Formula; Symmetry; Case; Functional; Remark; Result; measured
K2WCl6; Fm-3m; -; DFT (PBE); -; cell length a 9.991 angstrom; a = 9.88 Å (K2PtCl6 type)
Al3V2As3; R32; Mg replacing Al (Mg_Al), 8.33% Mg; DFT (PBEsol); -; "electronic density of states near the Fermi level (within about 0.4 eV) 0.626 states/eV per atom; spin polarization P close to the Fermi level -7.21 %; net spin magnetisation per cell 9.712 μ_B; largest local magnetic moment (spin contribution) 1.242 μ_B"; -
LaIrSi3; I4mm; -; DFT (r2SCAN); doubtful: it includes the strain energy of another functional's geometry; E_form -0.89 eV/atom; -
Sn2GeSe6; C2/m; isolated sheet, 1 layer; rev-vdW-DF2; -; valence band maximum below the vacuum level 5.98 eV; -